Calculated properties

3C-SiC (space group F-43m), vacancy of C next to interstitial H, 3C polytype, charge 0, spin 1/2, about C2v symmetry, nucleus: Si with 3 C at 1.88 to 1.97 Å, 3.18 Å from the atom with the most spin, mean of 2 alike by DD-PBE0 on HSE06 geometries (remark: the isotropic part lacks core polarization) → ²⁹Si isotropic hyperfine coupling constant 8.61 MHz, ²⁹Si anisotropic HFCC A_aniso (A∥ = A_iso + 2A_aniso) 1.11 MHz
elemental silicon-I, Os in an interstitial position, charge 0, spin 1, about Td symmetry, nucleus: Si with 4 Si at 2.35 to 2.36 Å, 4.51 Å from the atom with the most spin, mean of 12 alike by DD-PBE0 on HSE06 geometries (remark: the isotropic part lacks core polarization) → ²⁹Si isotropic hyperfine coupling constant -11.5 MHz, ²⁹Si anisotropic HFCC A_aniso (A∥ = A_iso + 2A_aniso) -0.82 MHz
β-trisilicon tetranitride (space group P6_3/m, #176), defect pair of a C-for-N substitution and a P-for-Si substitution, charge -1, spin 1/2, on the N site with 3 Si at a mean 1.74 Å, about Cs symmetry, nucleus: Si with 4 N at 1.71 to 1.75 Å, 2.91 Å from the atom with the most spin, mean of 2 alike by PBEsol on HSE06 geometries (remark: this charge is never the stable one; the isotropic part lacks core polarization) → ²⁹Si isotropic hyperfine coupling constant -17.5 MHz, ²⁹Si anisotropic HFCC A_aniso (A∥ = A_iso + 2A_aniso) -0.35 MHz
quartz (silicon dioxide) (space group P3_221, #154), Ag-for-Si substitution, charge 0, spin 1/2, about C2 symmetry, nucleus: Si with 4 O at 1.61 to 1.62 Å, 4.13 Å from the atom with the most spin, mean of 2 alike by PBEsol on HSE06 geometries (remark: HSE06, which gave the structure, may spread the hole too far; the isotropic part lacks core polarization) → ²⁹Si isotropic hyperfine coupling constant -0.13 MHz, ²⁹Si anisotropic HFCC A_aniso (A∥ = A_iso + 2A_aniso) -0.28 MHz